Calculated properties

1T'-tantalum(IV) telluride, -4.5% uniaxial strain along [100] by PBE → density of states within about 0.2 eV of the Fermi energy 0.346 states/eV per atom
rhombohedral Sn$_{2}$GeC$_{2}$ (R3m, no. 160) by PBE → density of states within about 0.2 eV of the Fermi energy 0.256 states/eV per atom